Calculated properties

Task: estimate the r²SCAN result for RuMo (Pm3̄m, No. 221) (remark: doubtful).
Answer: enthalpy of mixing ΔH_mix with respect to pure Im3̄m molybdenum and Im3̄m ruthenium 0.065 meV per atom